DFT results

With r2SCAN-D4//PBE0-D3(BJ), we obtain for the gas-phase reaction W(NH2)6 → W(NH2)5 + NH2 (remark: not checked against measurements) a bond dissociation enthalpy at 298 K of 226.2 kJ/mol.

Calculations on the gas-phase reaction Bi(SiH3)Cl2 → BiCl2 + SiH3 with ωB97M-V//PBE0-D3(BJ) (remark: not checked against measurements) yield a bond dissociation enthalpy at 298 K of 198.8 kJ/mol, a Gibbs free energy change of the reaction at 298 K and 1 bar of 153 kJ/mol, a Gibbs free energy change of the reaction at 500 K and 1 bar of 121 kJ/mol and a Gibbs free energy change of the reaction at 700 K and 1 bar of 89 kJ/mol.

Calculations on the gas-phase reaction MoCl4(NCMe)2 → MoCl3(NCMe)2 + Cl (NCMe: acetonitrile) with r2SCAN-D4//PBE0-D3(BJ) (remark: a ground state's spin is unsure) yield a bond dissociation enthalpy at 298 K of 300.6 kJ/mol.

Calculations on the gas-phase reaction MoF5(OiPr) → MoF5 + OiPr with PBE0-D3(BJ) (remark: not checked against measurements) yield a bond dissociation enthalpy at 298 K of 265.2 kJ/mol and a reaction entropy at a temperature of 298 K and a pressure of 1 bar of 196 J/(mol K).